| Formula | Symmetry | System | Theory | Remark | Result |
|---|---|---|---|---|---|
| GaVO4 | I41/a | - | SCAN | - | orientationally averaged effective hole mass (harmonic average) 2.555 mₑ |
| tetragonal SbGaO2S | P4mm | - | PBEsol+D3(BJ) | - | orientationally averaged effective hole mass (harmonic average) 0.530 mₑ |
| hexagonal Al2TeSe | P-6m2 | - | r2SCAN+D3(BJ) | - | orientationally averaged effective hole mass (harmonic average) 0.426 mₑ |
| rhombohedral Ga3N2P | R32 | on the lattice of Ga3N2As | r2SCAN | - | orientationally averaged effective hole mass (harmonic average) 1.853 mₑ |
| Sr2AlNbO6 | Fm-3m | +1.5% biaxial strain in the (001) plane | HSE06 | doubtful | orientationally averaged effective hole mass (harmonic average) 1.142 mₑ |
| BaCu2TiS4 | I222 | at 1.5 GPa | AM05 | - | orientationally averaged effective hole mass (harmonic average) 0.441 mₑ |
| BaSrGa4O8 | P1 | - | r2SCAN | - | orientationally averaged effective hole mass (harmonic average) 1.375 mₑ |
| SiGeC2 | P3m1 | at 2 GPa | mBJ | - | orientationally averaged effective hole mass (harmonic average) 0.621 mₑ |
| rhombohedral Pb4ZnSeTe4 | R3m | - | PBEsol | - | orientationally averaged effective hole mass (harmonic average) 0.464 mₑ |
| Al2B2PAs3 | Cm | - | PBEsol | - | orientationally averaged effective hole mass (harmonic average) 0.285 mₑ |
| rhombohedral Na2SrBe2F8 | R-3m | +1.2% shear strain between [11-20] and [1-100] | HSE06 | doubtful | orientationally averaged effective hole mass (harmonic average) 4.987 mₑ |
| HfGeSi2O8 | I-4m2 | - | LAK | - | orientationally averaged effective hole mass (harmonic average) 1.950 mₑ |
| tetragonal YScIn2N4 | I-4m2 | on the lattice of YScGa2N4 | LMBJ | - | orientationally averaged effective hole mass (harmonic average) 0.786 mₑ |
| rhombohedral In6WO12 | R-3 | +5.4% shear strain between [1-100] and [0001] | mBJ | doubtful | orientationally averaged effective hole mass (harmonic average) 2.563 mₑ |
| orthorhombic CaPb2Te3 | Immm | -0.5% uniaxial strain along [010] | BLYP | - | orientationally averaged effective hole mass (harmonic average) 0.178 mₑ |
| rhombohedral Cs3Rb2CuSbAs | R3m | - | r2SCAN | - | orientationally averaged effective hole mass (harmonic average) 1.179 mₑ |
| orthorhombic K4F3Br | Pmmm | - | r2SCAN | doubtful | orientationally averaged effective hole mass (harmonic average) 1.506 mₑ |
| monoclinic Si2H4O2SSe | Pc | at 3 GPa | optB88-vdW | - | orientationally averaged effective hole mass (harmonic average) 2.395 mₑ |
| tetragonal SrSc2S4 | I422 | - | PBEsol | - | orientationally averaged effective hole mass (harmonic average) 1.157 mₑ |
| triclinic C6H6N2O2S | P-1 | - | rVV10 | doubtful | orientationally averaged effective hole mass (harmonic average) 6.113 mₑ |
| monoclinic C4S6 | P21/c | - | r2SCAN+D3(BJ) | doubtful | orientationally averaged effective hole mass (harmonic average) 2.329 mₑ |
| tetragonal K2HgSiSe4 | I-42m | - | PBEsol | - | orientationally averaged effective hole mass (harmonic average) 1.024 mₑ; Voigt–Reuss–Hill shear modulus 11.23 GPa; VRH Young's modulus 29.10 GPa; elastic tensor component C11 39.29 GPa; elastic tensor component C12 14.38 GPa |
| monoclinic C8H4As2 | P21/c | at 4 GPa | optB88-vdW | - | orientationally averaged effective hole mass (harmonic average) 0.449 mₑ |
| tetragonal Zn3Se2Te | I-4m2 | - | r2SCAN | - | orientationally averaged effective hole mass (harmonic average) 0.263 mₑ; median optical excitation energy 5.478 eV |
| B8 BeSe | - | at 2 GPa | r2SCAN | - | orientationally averaged effective hole mass (harmonic average) 0.395 mₑ |
| orthorhombic CsMg3ZnPAs2 | Pmm2 | -1.5% biaxial strain in the (010) plane, other dimensions held | r2SCAN | - | orientationally averaged effective hole mass (harmonic average) 0.439 mₑ; median optical excitation energy 4.469 eV; ΔE vs. the undeformed cell 3.343 meV/atom; direction-averaged in-plane stress σip (positive for tension) -1.384 GPa |
| trigonal Cs3ErV2O8 | P-3m1 | - | mBEEF | - | orientationally averaged effective hole mass (harmonic average) 2.900 mₑ; largest local spin magnetic moment μ_spin 2.800 μ_B |
| monoclinic Pb3Ti2SnO9 | Cm | -1.5% uniaxial strain along [001] | AM05 | - | orientationally averaged effective hole mass (harmonic average) 0.631 mₑ |
| orthorhombic Li6TaBiO8 | Fmm2 | -3% uniaxial strain along [010] | r2SCAN | doubtful | orientationally averaged effective hole mass (harmonic average) 2.601 mₑ |
| cubic Rb2MgCaF6 | Fm-3m | - | PBEsol | doubtful | orientationally averaged effective hole mass (harmonic average) 3.168 mₑ |
| cubic perovskite BaTiO3 | - | -2.4% biaxial strain in the (001) plane, other dimensions held | r2SCAN | doubtful | orientationally averaged effective hole mass (harmonic average) 1.170 mₑ; ΔE vs. the undeformed cell 22.30 meV/atom |
| triclinic C18H16Cl2N4O2S2 | P-1 | - | r2SCAN+rVV10 | - | orientationally averaged effective hole mass (harmonic average) 7.390 mₑ |